Formula	Symmetry	Functional	Density of states N(E) averaged over approximately E_F ± 0.4 eV [states/eV per atom]
ZrTaCP	P4/mmm	LDA	0.408
Hf2CN	C2/m	PBEsol	0.227
ordered PbGe0.5Sn0.5	P3m1	r²SCAN	0.244
TaNb5C6	P-62m	LDA	0.465